rev-vdW-DF2 gives Al_Ge (next to 1 Ga and 2 Ge) in Ca3Ga2Ge4 (space group C2/m, #12) (substituted fraction x = 1/12) a density of states within about 0.4 eV of the Fermi energy of 0.253 states/eV per atom.